First-principles data

Task: estimate the r²SCAN+rVV10 result for a free-standing (-111) film of 3 cation layers cut from monoclinic (P21/c) Hf0.5Zr0.5O2 (Hf and Zr in alternate planes, in-plane lattice relaxed, with areas as cut, bare) (remark: not checked against measurements; the k-mesh can miss a band edge).
Answer: E_vac − E_CBM(bulk) averaged over both faces 2.94 eV

Task: estimate the HSE06 on r²SCAN+rVV10 geometries result for an unsupported (011) nanosheet comprising 8 cationic layers of m-HfO2 (P21/c) (at +1.5% biaxial strain, bare) (remark: not checked against measurements; the k-mesh can miss a band edge).
Answer: E_vac − E_CBM(bulk) averaged over both faces 1.31 eV